Computed values

crystal; space group; case; functional; remark; substitution energy E_sub [eV]
cubic Co4 Nb1 Ti1; F-43m; substitutional Ni on the Co site, 1 in every 16 substituted; PBE; doubtful: it includes the strain energy of another functional's geometry; -0.1
tetragonal Cd1 Mg1 Te2; P-4m2; substitutional Li on the Mg site, 1 in every 8 substituted; PBE; doubtful: it includes the strain energy of another functional's geometry; 1.0